First-principles data

Crystal; Symmetry; Theory; Result
MgRuRhGe; F-43m; r2SCAN; energy of formation -0.45 eV per atom
CoZrSbO6; P42nm; r2SCAN+U; "largest spin moment within a sphere 3.07 μB; best other order less best altermagnet -13 meV per magnetic atom"
NbNiSe2; P21/c; r2SCAN+rVV10; "field gradient Vzz (Ni) -2.38 ×10²¹ V/m²; field gradient's asymmetry (Ni) 0.92; quadrupole coupling size (Ni) 9.32 MHz; highest NQR line (Ni) 5.28 MHz; field gradient Vzz (Nb) 8.10 ×10²¹ V/m²; field gradient's asymmetry (Nb) 0.46"
Fr2MnPo2; Ibam; r2SCAN+rVV10; energy of formation -0.87 eV per atom
YCuSnSe3; Cmcm; r2SCAN; density 5.92 g/cm³
Y6Ag5; Immm; r2SCAN; volume 25.4 Å³ per atom
SrAuGa2Sn; Imm2; r2SCAN; "colour CIELAB (L*) 79; colour CIELAB (a*) 4; colour CIELAB (b*) 0.00; colour CIELAB (C*) 4"
RbTl2LaI6; R3; r2SCAN+rVV10; "mean Bader basin volume (Rb) 29.8 Å³; mean Bader basin volume (Tl) 34.3 Å³; mean Bader basin volume (La) 23.4 Å³; mean Bader basin volume (I) 55.6 Å³"